Simulation summary

- amorphous InGaZnO4 with a low mass density of 5.53 g cm⁻³, O atom (bonded to 2 In, 1 Ga and 1 Zn at 1.84 to 2.65 Å), defect-free, quenched sample 6: HSE06 on r2SCAN geometries (remark: such values missed their lab check; a learned potential made the glass) ¹⁷O quadrupole coupling constant (C_Q) 2.26 MHz